First-principles data

Ti$_{2}$Na$_{2}$Sb$_{2}$O [I4/mmm], (101) surface plane, terminated by half a plane of Na, with Sb beneath | r2SCAN | work function 3.57 eV
InNi$_{4}$Y [F$\bar{4}$3m], (100) surface plane, terminated by 2 Ni, with In beneath | r2SCAN | work function 4.37 eV